Simulation summary

compound & symmetry & system & method & calculated band gap [eV] \\
\hline
Ag2 Cr1 O2(10$\bar{1}$0) surface & P$\bar{3}$m1 & 5.0 Å thick film & hybrid DFT (HSE06) & 0.00 \\
H1 O1 Se1 Y1(010) surface & P2$_{1}$/m & 9.9 Å thick film & HISS & 3.87 \\
ZrTe & P4/nmm & sheet, 1 layer & r²SCAN+rVV10 & 0.00 \\
Br6 Cs2 Tc1(110) surface & Fm$\bar{3}$m & 14.8 Å thick film & r²SCAN+SOC & 0.00 \\